| crystal | symmetry | system | theory | remark | result |
|---|---|---|---|---|---|
| Hf₄C₃O | No. 65 | - | r²SCAN | - | cell length a 6.540 angstrom; cell length b 9.196 angstrom; cell length c 3.254 angstrom; crystallographic density D_x 13.00 g/cm³; mean NN distance 2.276 angstrom |
| Cs3Cl2Br | P-6m2 | +0.8% uniaxial strain along [0001] | GGA-PBEsol | without LO-TO splitting | highest optical phonon frequency at Γ 144 cm^-1 |